DFT results

Crystal & Space group & Case & Method & Remark & Result \\
\hline
Rh₅V & Cmmm & (0 1 0) surface, 5.6 Å thick & DFT (r2SCAN) & - & average DOS within approximately ±0.2 eV of the Fermi level 0.927 states/eV per atom \\
AuCo₂Sc₄ & R3̄m & - & WC & - & average DOS within approximately ±0.2 eV of the Fermi level 0.567 states/eV per atom \\
ScPt2Si & Cmcm & - & DFT (LDA) & - & average DOS within approximately ±0.2 eV of the Fermi level 0.294 states/eV per atom \\
Mg2Au2Ag3 & C2/m & (100) surface, 4.4 Å film & DFT (LDA) & - & average DOS within approximately ±0.2 eV of the Fermi level 0.277 states/eV per atom \\
ScYAs & P4/nmm & (0 0 1) surface, 15.5 Å thick & hybrid DFT (HSE06) & - & average DOS within approximately ±0.2 eV of the Fermi level 0.759 states/eV per atom \\
CoRh₂Se₆ & - & (100)-oriented film, about 9 Å thick, orientation given in the ordered crystal's axes, with tellurium in place of the outermost selenium & DFT-PBEsol & doubtful: the average over energy may be far from the value at the Fermi level itself, and can even change the other way & average DOS within approximately ±0.2 eV of the Fermi level 0.639 states/eV per atom \\
La2PdGa & P4/mmm & (110) surface, 12.9 Å film & r²SCAN+SOC & - & average DOS within approximately ±0.2 eV of the Fermi level 0.728 states/eV per atom \\
TaPt & P4/nmm & - & SCAN+rVV10 & - & average DOS within approximately ±0.2 eV of the Fermi level 0.439 states/eV per atom; average v_F 5.562 10⁵ m/s \\
Ag₂Pd & Pnma & (0 0 1) surface, 13.6 Å thick & HISS & - & average DOS within approximately ±0.2 eV of the Fermi level 0.224 states/eV per atom \\
Au₂Co₃Ta₂ & R3̄m & (0001) surface, 19.9 Å thick & hybrid DFT (HSE06) & doubtful: the cells may be in different spin or electronic states, so their differences needn't come from the stated change & average DOS within approximately ±0.2 eV of the Fermi level 0.435 states/eV per atom \\
Sn₃PtRh₂La₃ & P6̄2m & (101̄0) surface, 12.9 Å thick & DFT-PBEsol & - & average DOS within approximately ±0.2 eV of the Fermi level 0.607 states/eV per atom \\
GaZr₂Y & Cmcm & (1 1 0) surface, 8.3 Å thick & r²SCAN+SOC & - & average DOS within approximately ±0.2 eV of the Fermi level 1.011 states/eV per atom \\
AgAuPdSn & F-43m & (110) surface, 13.8 Å film & HISS & - & average DOS within approximately ±0.2 eV of the Fermi level 0.260 states/eV per atom \\
NiTiGe₂ & P4/nmm & (1 0 1) surface, 10.1 Å thick & AM05 & - & average DOS within approximately ±0.2 eV of the Fermi level 0.675 states/eV per atom \\
NbLi₂F₆ & P3̄1m & - & SOGGA & - & average DOS within approximately ±0.2 eV of the Fermi level 1.473 states/eV per atom \\
VSe₂ (vanadium diselenide) & P6̄m2 & two-dimensional (2D) nanosheet, 1 monolayer & DFT (LDA) & - & average DOS within approximately ±0.2 eV of the Fermi level 0.633 states/eV per atom; spin polarization P close to the Fermi level -6.78 %; maximum site-projected spin moment 0.747 μB \\
ZrPd2Au & I4/mmm & (100) surface, 6.0 Å film & r²SCAN+SOC & - & average DOS within approximately ±0.2 eV of the Fermi level 0.845 states/eV per atom \\
SnAsSe₃ & R3m & two-dimensional (2D) nanosheet, 1 monolayer & DFT (r2SCAN) & - & average DOS within approximately ±0.2 eV of the Fermi level 0.502 states/eV per atom \\
Nb₃Ti₂N₅ & C2/m & (0 0 1) surface, 19.4 Å thick & WC & - & average DOS within approximately ±0.2 eV of the Fermi level 0.381 states/eV per atom \\
Pt2Ni3 & I4/mmm & (110) surface, 3.8 Å film & DFT-PBEsol & - & average DOS within approximately ±0.2 eV of the Fermi level 1.760 states/eV per atom; spin polarization P close to the Fermi level -50.27 %; maximum site-projected spin moment 0.772 μB \\
Al₅Ni₄Ru & C2/m & (1 0 0) surface, 5.9 Å thick & DFT-PBEsol & - & average DOS within approximately ±0.2 eV of the Fermi level 0.495 states/eV per atom \\
PtSr₂I & P2₁/m & (0 0 1) surface, 9.0 Å thick & DFT-PBEsol & - & average DOS within approximately ±0.2 eV of the Fermi level 0.445 states/eV per atom \\
Sn₂AuSb & R3̄m & (112̄0) surface, 4.2 Å thick & HISS & - & average DOS within approximately ±0.2 eV of the Fermi level 0.379 states/eV per atom \\
Zn₃Cu₂Au₄ & C2/m & (0 1 0) surface, 3.8 Å thick & DFT (r2SCAN) & doubtful & average DOS within approximately ±0.2 eV of the Fermi level 0.346 states/eV per atom \\
NiRu₂Mo₃ & P6̄m2 & - & DFT (r2SCAN) & - & average DOS within approximately ±0.2 eV of the Fermi level 0.812 states/eV per atom \\
Al₂Fe₈Si & C2/m & (1 0 0) surface, 15.0 Å thick & hybrid DFT (HSE06) & - & average DOS within approximately ±0.2 eV of the Fermi level 0.318 states/eV per atom; spin polarization P close to the Fermi level -14.64 %; maximum site-projected spin moment 3.093 μB \\
MoTa₃Si₂ & Fmm2 & (1 1 0) surface, 6.5 Å thick & DFT (r2SCAN) & - & average DOS within approximately ±0.2 eV of the Fermi level 0.575 states/eV per atom \\
ScMg₄Se₅ & I4/mmm & (1 0 0) surface, 5.8 Å thick & hybrid DFT (HSE06) & doubtful & average DOS within approximately ±0.2 eV of the Fermi level 0.253 states/eV per atom \\
Ta₈Ti & I4/mmm & (1 1 0) surface, 13.9 Å thick & DFT (r2SCAN) & - & average DOS within approximately ±0.2 eV of the Fermi level 1.327 states/eV per atom \\
ZnPt₂Ge₂ & - & (112̄0)-oriented film, about 9 Å thick, orientation given in the ordered crystal's axes, with nickel in place of the outermost platinum & DFT-PBEsol & - & average DOS within approximately ±0.2 eV of the Fermi level 0.390 states/eV per atom \\
Al₂Pt₂Ba & I4/mmm & (1 0 1) surface, 8.0 Å thick & DFT (r2SCAN) & doubtful & average DOS within approximately ±0.2 eV of the Fermi level 0.635 states/eV per atom \\
YIrGe & Pnma & (010) surface, 8.5 Å film & rev-vdW-DF2 & - & average DOS within approximately ±0.2 eV of the Fermi level 0.543 states/eV per atom \\